Calculated properties

compound & case & theory & remark & result \\
\hline
perovskite SrTiO$_{3}$:Mg,W (1 Mg_Ti + 1 W_Ti per 4 f.u.) & lowest arrangement found, stress-free, space group P-1, pseudocubic axes a ≤ b ≤ c, single domain at 0 K and fixed strain & r2SCAN+rVV10 with PBEsol's Born charges and ε∞ & this method missed its lab check; its symmetry isn't settled; omits the quantum motion that keeps real SrTiO3 non-polar & permittivity between fields of ±1 MV/cm (along a) 105; polarization induced by 1 MV/cm (along a) 9.18 μC/cm²; energy density stored at 1 MV/cm (along a) 3.72 J/cm³ \\
rutile TiO$_{2}$ with 7 Ti replaced by Sn in a supercell of 8 formula units & one quasi-random cell, stress-free, space group Immm, the ideal rutile cell's axes a ≤ b, single domain at 0 K and fixed strain & r2SCAN+rVV10 with PBEsol's Born charges and ε∞ & this method missed its lab check; undoped rutile TiO2 comes out much too soft & permittivity between fields of ±1 MV/cm (along b) 17.1; polarization induced by 1 MV/cm (along b) 1.42 μC/cm²; energy density stored at 1 MV/cm (along b) 0.71 J/cm³ \\
superlattice built from repeated rutile TiO$_{2}$/GeO$_{2}$ (001) bilayers & single-domain P-421m phase at 0 K, repeating sequence of 2 and 2 cation layers, strain clamped at the stress-free state, undistorted rutile axes with a ≤ b & r2SCAN+rVV10 with PBEsol's Born charges and ε∞ & this method missed its lab check; undoped rutile TiO2 comes out much too soft & permittivity between fields of ±1 MV/cm (normal to the layers) 28.8; polarization induced by 1 MV/cm (normal to the layers) 2.46 μC/cm²; energy density stored at 1 MV/cm (normal to the layers) 1.23 J/cm³ \\
rutile TiO2 with 2 Al for Ti and 1 O vacancy in 16 formula units & lowest arrangement found, (101) film at 0% biaxial strain, space group Cm, the ideal rutile cell's axes, single domain at 0 K and fixed strain & DFT (PBEsol) & the same calculation in r2SCAN+rVV10 missed its lab check; functionals give different space groups; for one orientation of the dopants; seems to include a switch that may be irreversible; the cell is polar, so this may be a frozen ferroelectric's response; undoped rutile TiO2 comes out much too soft & permittivity between fields of ±1 MV/cm (normal to the film) 235; polarization induced by 1 MV/cm (normal to the film, in the stiffer sense) 10.89 μC/cm²; energy density stored at 1 MV/cm (normal to the film, in the stiffer sense) 4.54 J/cm³ \\
Be-doped rock-salt MgO (2 Be replacing Mg in 16 formula units) & one quasi-random cell, (111) film clamped to the lattice of NbN, space group P1, pseudocubic axes a ≤ b ≤ c, single domain at 0 K and fixed strain & r2SCAN+rVV10 with PBEsol's Born charges and ε∞ & not checked against measurements; r2SCAN+rVV10 misses the rise in permittivity seen in real (Be,Mg)O films & permittivity between fields of ±1 MV/cm (normal to the film) 12.2; polarization induced by 1 MV/cm (normal to the film, in the stiffer sense) 0.99 μC/cm²; energy density stored at 1 MV/cm (normal to the film, in the stiffer sense) 0.49 J/cm³ \\
rutile TiO$_{2}$ supercell (8 formula units) containing 1 oxygen vacancy and 2 Ga substituting for Ti & lowest-energy config. found, zero-stress cell, s.g. Cm, ideal-rutile axes a ≤ b, monodomain, const. strain, 0 K & DFT-LDA & the same calculation in r2SCAN+rVV10 missed its lab check; functionals disagree on whether it's polar; the cell is polar, so this may be a frozen ferroelectric's response; undoped rutile TiO2 comes out much too soft & permittivity between fields of ±1 MV/cm (along b) 98.9; polarization induced by 1 MV/cm (along b, in the stiffer sense) 7.80 μC/cm²; energy density stored at 1 MV/cm (along b, in the stiffer sense) 3.44 J/cm³; polarization induced by 1 MV/cm (along b, in the softer sense) 9.54 μC/cm²; energy density stored at 1 MV/cm (along b, in the softer sense) 4.46 J/cm³ \\
rutile TiO$_{2}$ supercell (8 formula units) containing 1 oxygen vacancy and 1 Mg substituting for Ti & fully strained single-domain (101) epilayer on MoO$_{2}$, lowest-energy configuration sampled, SG P1, axes as in ideal rutile, at 0 K and constant strain & r2SCAN+rVV10 with PBEsol's Born charges and ε∞ & this method missed its lab check; for one orientation of the dopants; the cell is polar, so this may be a frozen ferroelectric's response; undoped rutile TiO2 comes out much too soft & permittivity between fields of ±1 MV/cm (normal to the film) 82.4; polarization induced by 1 MV/cm (normal to the film, in the stiffer sense) 5.89 μC/cm²; energy density stored at 1 MV/cm (normal to the film, in the stiffer sense) 2.80 J/cm³ \\
TiO$_{2}$ (anatase, 8 f.u. cell, 6 Hf in place of Ti) & single SQS, relaxed to zero stress, space group C2/m, ideal anatase axes with a ≤ b, single domain at 0 K and constant strain & DFT-LDA & the same calculation in r2SCAN+rVV10 missed its lab check & permittivity between fields of ±1 MV/cm (along a) 20.7; polarization induced by 1 MV/cm (along a) 1.74 μC/cm²; energy density stored at 1 MV/cm (along a) 0.87 J/cm³ \\
rutile TiO$_{2}$ & (100) film strained 50% of the way to the lattice of WO2, space group Pnnm, the ideal rutile cell's axes, single domain at 0 K and fixed strain & r2SCAN+rVV10 with PBEsol's Born charges and ε∞ & this method missed its lab check; its symmetry isn't settled; undoped rutile TiO2 comes out much too soft & permittivity between fields of ±1 MV/cm (normal to the film) 150; polarization induced by 1 MV/cm (normal to the film) 13.23 μC/cm²; energy density stored at 1 MV/cm (normal to the film) 6.26 J/cm³ \\
Ruddlesden-Popper Sr2TiO4 & (001) film at +3% biaxial strain, space group Aea2, the ideal Ruddlesden-Popper cell's axes a ≤ b, single domain at 0 K and fixed strain & DFT (PBEsol) & the same calculation in r2SCAN+rVV10 missed its lab check; functionals give different space groups; the cell is polar, so this may be a frozen ferroelectric's response & permittivity between fields of ±1 MV/cm (normal to the film) 16.8; polarization induced by 1 MV/cm (normal to the film) 1.40 μC/cm²; energy density stored at 1 MV/cm (normal to the film) 0.70 J/cm³ \\
perovskite-structured PrAlO$_{3}$ & sp. gr. R-3c, zero-stress lattice held fixed, one domain at 0 K, pseudocubic a, b, c from shortest to longest & DFT-LDA & not checked against measurements & permittivity between fields of ±1 MV/cm (along c) 22.7; polarization induced by 1 MV/cm (along c) 1.92 μC/cm²; energy density stored at 1 MV/cm (along c) 0.96 J/cm³ \\
rutile TiO$_{2}$ & (100) film at +0.5% biaxial strain, space group C2, the ideal rutile cell's axes, single domain at 0 K and fixed strain & DFT (PBEsol) & the same calculation in r2SCAN+rVV10 missed its lab check; its symmetry isn't settled; undoped rutile TiO2 comes out much too soft & permittivity between fields of ±1 MV/cm (normal to the film) 278; polarization induced by 1 MV/cm (normal to the film) 24.53 μC/cm²; energy density stored at 1 MV/cm (normal to the film) 10.33 J/cm³ \\
TiO$_{2}$ (anatase, 8 f.u. cell, 2 Sn in place of Ti) & single SQS, relaxed to zero stress, space group C2/m, ideal anatase axes with a ≤ b, single domain at 0 K and constant strain & DFT (PBEsol) & the same calculation in r2SCAN+rVV10 missed its lab check & permittivity between fields of ±1 MV/cm (along a) 59.7; polarization induced by 1 MV/cm (along a) 5.20 μC/cm²; energy density stored at 1 MV/cm (along a) 2.52 J/cm³ \\
perovskite SrTiO3 with 1 In for Ti and 1 Ta for Ti in 8 formula units & lowest arrangement found, stress-free, space group P1, pseudocubic axes a ≤ b ≤ c, single domain at 0 K and fixed strain & r2SCAN+rVV10 with PBEsol's Born charges and ε∞ & this method missed its lab check; functionals give different space groups; seems to include a switch that may be irreversible; the cell is polar, so this may be a frozen ferroelectric's response; omits the quantum motion that keeps real SrTiO3 non-polar & permittivity between fields of ±1 MV/cm (along a) 163; polarization induced by 1 MV/cm (along a, in the stiffer sense) 9.79 μC/cm²; energy density stored at 1 MV/cm (along a, in the stiffer sense) 3.88 J/cm³; polarization induced by 1 MV/cm (along a, in the softer sense) 18.84 μC/cm²; energy density stored at 1 MV/cm (along a, in the softer sense) 3.90 J/cm³ \\
superlattice built from repeated rutile TiO$_{2}$/HfO$_{2}$ (100) bilayers & 1 and 3 cation planes in turn, stress-free, space group P2, the ideal rutile cell's axes, single domain at 0 K and fixed strain & DFT-LDA & the same calculation in r2SCAN+rVV10 missed its lab check; undoped rutile TiO2 comes out much too soft & permittivity between fields of ±1 MV/cm (normal to the layers) 29.2; polarization induced by 1 MV/cm (normal to the layers) 2.49 μC/cm²; energy density stored at 1 MV/cm (normal to the layers) 1.25 J/cm³ \\
perovskite-structured SrTiO$_{3}$ & coherent (110) film on SrMoO$_{3}$, SG P1, axes a$_{pc}$ ≤ b$_{pc}$, monodomain, 0 K, const. strain & r2SCAN+rVV10 with PBEsol's Born charges and ε∞ & this method missed its lab check; seems to include a switch that may be irreversible; the cell is polar, so this may be a frozen ferroelectric's response; its symmetry isn't settled; omits the quantum motion that keeps real SrTiO3 non-polar & permittivity between fields of ±1 MV/cm (normal to the film) 257; polarization induced by 1 MV/cm (normal to the film, in the stiffer sense) 22.01 μC/cm²; energy density stored at 1 MV/cm (normal to the film, in the stiffer sense) 6.07 J/cm³ \\